With DFT (r2SCAN), we obtain for C on Si's site next to Ge on Si's site in alpha-quartz SiO2 [P3221] (charge +1, C1 symmetry, local vibrational mode: the highest of 2) (remark: its lab check passed, but had no case like this) a change in harmonic wavenumber when the defect's carbon-12 atom is replaced by carbon-13 of -39.6 1/cm and a change in harmonic vibrational frequency on ¹⁸O labelling of one ¹⁶O lying 1.28 Å from the C of the defect of -15.5 1/cm.
Calculations on a pair made of an interstitial O atom and an interstitial C atom in diamond cubic Si (charge +1, Cs symmetry, local vibrational mode: the 2nd highest of 4) with DFT (r2SCAN) yield a change in harmonic wavenumber when the defect's carbon-12 atom is replaced by carbon-13 of -22.1 1/cm and a Δω_harm (²⁸Si→³⁰Si, one Si at 1.79 Å from defect C) of -5.0 1/cm.